Within DFT (r2SCAN), Sr₃MoO₆ (R-3) is found to have an electron effective mass of 2.00 m_e.
SnO (Pca21) was studied in r²SCAN+rVV10, where its electron effective mass equals 0.53 m_e.
Within r²SCAN+rVV10, Mg2BeBr6 (C2/c) is found to have an electron effective mass of 0.37 m_e.
Ba₂Cd₂As₂O (P6₃/mmc) was studied in r²SCAN+rVV10, where its electron effective mass equals 0.08 m_e.
VP₄ (C2/c) was studied in DFT (r2SCAN), where its electron effective mass equals 0.94 m_e.
Within DFT (r2SCAN), Li₃SmDy₂S₆ (C2/m) is found to have an electron effective mass of 0.47 m_e.
CsKBi₂O₄ (C2) was studied in DFT (r2SCAN), where its electron effective mass equals 0.88 m_e.
Within DFT (r2SCAN), Ba2La2MgTi3O12 (P-3) is found to have an electron effective mass of 1.80 m_e.
Within r²SCAN+rVV10, PbPa₂Se₆ (P-31m) is found to have an electron effective mass of 14.00 m_e.
Within r²SCAN+rVV10, Hg₁₁Ga₄P₄Cl₁₆ (C2/m) is found to have an electron effective mass of 0.59 m_e.
Within r²SCAN+rVV10, UH₂I₂Cl₂ (C2/m) is found to have an electron effective mass of 12.00 m_e.
TlLaP₂Se₆ (P2₁/c) was studied in r²SCAN+rVV10, where its electron effective mass equals 1.90 m_e.
Within DFT (r2SCAN), LiBrF4 (I-4) is found to have an electron effective mass of 2.70 m_e.
Within r²SCAN+rVV10, C14H6AgN7O3 (Cm) is found to have an electron effective mass of 4.20 m_e.
CaSb3F15 (P212121) was studied in DFT (r2SCAN), where its electron effective mass equals 2.80 m_e.
Within r²SCAN+U+rVV10, Mn₃PtO₈ (R-3m) is found to have an electron effective mass of 1.50 m_e.
Within DFT (r2SCAN), SrCaF₄ (P4/mmm) is found to have an electron effective mass of 0.60 m_e.
InSnICl₂ (P1) was studied in r²SCAN+rVV10, where its electron effective mass equals 0.57 m_e.
AgGa₂Br₈ (C2/m) was studied in r²SCAN+rVV10, where its electron effective mass equals 43.00 m_e.
Within DFT (r2SCAN), Cs₃OsO₅ (Cmcm) is found to have an electron effective mass of 3.80 m_e.
Within DFT (r2SCAN), SmPaGe₂O₈ (I-4m2) is found to have an electron effective mass of 34.00 m_e.
BaCaWF7 (P21/c) was studied in r²SCAN+U, where its electron effective mass equals 0.56 m_e.
Within DFT (r2SCAN), AgPdF₆ (Cc) is found to have an electron effective mass of 11.00 m_e.
C₁₈H₁₀BF₂N₃ (P-1) was studied in r²SCAN+rVV10, where its electron effective mass equals 3.10 m_e.